Calculated properties

At the PET-MAD-S 1.6 (machine-learned potential) level, Rb2PdF5 [P4/mmm, tetragonal] (remark: without LO-TO splitting) shows a highest-frequency Γ mode without LO–TO splitting of 530 cm-1.

At the sX-LDA level, CsRbSe [P4/nmm, tetragonal] (at the lattice parameters of CsKSe) shows a computed direct band gap of 2.621 eV.